| Formula | Space group | System | Method | Remark | Result |
|---|---|---|---|---|---|
| ScInTe₃ | No. 36 | sheet, 2 layers | r²SCAN+rVV10 | - | electron affinity 4.6 eV |
| Nb₄V₂C₃ | - | (10-10) film, about 9 Å thick ({11-20} on the underlying hexagonal axes) | vdW-DF | - | work function 3.2 eV |
| HfTi₃Ni₂Si₄ | No. 38 | - | PBEsol | - | density of states within about 0.4 eV of the Fermi level 0.539 states/eV per atom; shear modulus (Hill average) 106.9 GPa; Young's modulus (Hill average) 265.5 GPa; highest zone-centre vibration of the computed cell 487.8 cm⁻¹; energy of mixing from Ti2NiSi2 and Hf2NiSi2 in the P4/mbm structure 1.805 meV/atom; Poisson's ratio (Hill average) 0.242 |
| CaYIr | - | (110) film, about 7 Å thick, with La for the outermost Ca | N12-SX | - | computed band gap 0.0 eV |
| TaNbPt₂Si₂ | No. 31 | - | PBEsol | - | volume 15 Å³/atom |
| In5Ga3N8 | Pm | neutral Ga-on-In antisite (site 3 of 5), 32-atom cell, from the pure elements | LDA | doubtful: it includes the strain energy of another functional's geometry | formation energy -0.8 eV |
| ZnSnPBi | No. 9 | - | rev-vdW-DF2 | doubtful: it includes the strain energy of another functional's geometry | formation energy 0.0 eV/atom |
| HfZrMoZn | P4mm | - | HSE06 | doubtful: it includes the strain energy of another functional's geometry | formation energy -0.2 eV/atom |
| ZrNi2Al5 | C2/m | Hf substituting for Zr, 1 in 4 | OFR2 | doubtful | density of states within about 0.4 eV of the Fermi level 0.303 states/eV per atom |
| cubic perovskite CsMnCl₃ | - | point defect V_Cs×, 40-atom cell, from the pure elements | r2SCAN | doubtful: it includes the strain energy of another functional's geometry | formation energy 5.2 eV |
| Bi₂SSe₂ (010) | No. 62 | 4.1 Å film | HSE06 | - | surface energy 0.2 J/m2 |
| CaCu₄Zn₄ (100) | No. 87 | 8.2 Å film | WC | doubtful: it includes the strain energy of another functional's geometry | surface energy 0.8 J/m2 |